Simulation summary

At the MACE-MPA-0 (machine-learned potential) level, YSc₂In₃N₆ (Cm) ((001)-plane biaxial strain: -2.4%) shows a volume per atom of 12.5 Å^3/atom.